Computed values

Within PBE+D3(BJ), alpha-tin monoxide in P4/nmm, no. 129 (+0.8% (001) biaxial strain) is found to have an a of 3.868 angstrom, a unit-cell edge length c of 4.721 angstrom, a theoretical density of 6.333 g cm⁻³, an average nearest-neighbor distance of 2.251 angstrom, a shortest Sn–X distance (X in the first shell) of 2.251 angstrom and a longest Sn–X distance (X = first-shell neighbor) of 2.251 angstrom. Experiment gives unstrained SnO (litharge type (B10), P4/nmm) a = 3.796 Å. Experiment gives unstrained SnO (tetragonal, P4/nmm) a density of 6.446 g/cm³ (273 K).
Within PBE+U, MnBe₃CsF₉ in P6̄c2, no. 188 is found to have an a of 7.001 angstrom and a unit-cell edge length c of 10.07 angstrom.